Simulation summary

Compound  Symmetry  System  Theory  Density of states within about 0.2 eV of the Fermi level [states/eV per atom]  Spin polarisation near the Fermi level [%]  Largest spin moment on one atom [μB]
BaIrNiCu  R3m  (11-20) surface, 4.2 Å film  rMS-RPBEl  0.725  -56.97  0.579